At the GGA-PBEsol level, a 2D slab of MoSe2 (strained +0.5% along both in-plane axes) shows a lowest zone-center optical phonon frequency (negative if imaginary) of 167.0 cm⁻¹.
According to EAM (force field), D022 TaAl3 (uniaxial ε_[110] = +2%, ε⊥ = 0) has a lowest zone-center optical phonon frequency (negative if imaginary) of 109.7 cm⁻¹.
According to GGA-PBE, In2GaAl3N6 (P3m1, #156) (under an applied pressure of 5 GPa) has a lowest zone-center optical phonon frequency (negative if imaginary) of 55.64 cm⁻¹.
According to MACE-MPA-0 (machine-learned potential), CaSrSn2O6 (P4/mmm, #123) has a lowest zone-center optical phonon frequency (negative if imaginary) of -198.1 cm⁻¹.
At the MEAM (force field) level, NiCu2 (I4/mmm) (+0.8% biaxial strain in the (001) plane) shows a lowest zone-center optical phonon frequency (negative if imaginary) of 143.7 cm⁻¹.
According to GGA-PBEsol, LiCaGa (P-6m2) has a lowest zone-center optical phonon frequency (negative if imaginary) of 48.07 cm⁻¹.
At the GGA-PBEsol level, Ga3AlP4 (Pmm2) (+2.25% shear strain between [100] and [010]) shows a lowest zone-center optical phonon frequency (negative if imaginary) of 89.76 cm⁻¹, an average electronic part of the relative permittivity of 10.04 and a long-wavelength refractive index n∞ averaged over polarisation directions of 3.169.
According to MACE-MPA-0 (machine-learned potential), TiTaC2 (Pmmn) (+2.4% uniaxial strain along [100]) has a lowest zone-center optical phonon frequency (negative if imaginary) of 114.0 cm⁻¹.
According to GGA-PBE, Al3In (Pm-3m) (+1.5% biaxial strain in the (111) plane, other dimensions held) has a lowest zone-center optical phonon frequency (negative if imaginary) of 62.82 cm⁻¹.
At the DFT-LDA level, SnSi2Ge3 (Imm2, #44) (uniaxial strain ε = -2% along [010]) shows a lowest zone-center optical phonon frequency (negative if imaginary) of 60.81 cm⁻¹.
According to vdW-DF2, K2ClBr (R-3m) has a lowest zone-center optical phonon frequency (negative if imaginary) of 90.54 cm⁻¹.
At the MACE-MPA-0 (machine-learned potential) level, TiTaGe2Si2 (F222, #22) shows a lowest zone-center optical phonon frequency (negative if imaginary) of 103.5 cm⁻¹.
At the MACE-MPA-0 (machine-learned potential) level, ZrGeO4 (C2/m) (on the lattice of ZrTiO4) shows a lowest zone-center optical phonon frequency (negative if imaginary) of 38.45 cm⁻¹.
According to GGA-PBE, cubic perovskite BaMoO3 (Pm-3m) (at 5 GPa) has a lowest zone-center optical phonon frequency (negative if imaginary) of 140.4 cm⁻¹.
At the rVV10 level, Fe2SSe (P4mm) (remark: doubtful) shows a lowest zone-center optical phonon frequency (negative if imaginary) of 178.7 cm⁻¹.
At the PW91+U level, a 2D slab of NiCl2 shows a lowest zone-center optical phonon frequency (negative if imaginary) of 153.9 cm⁻¹.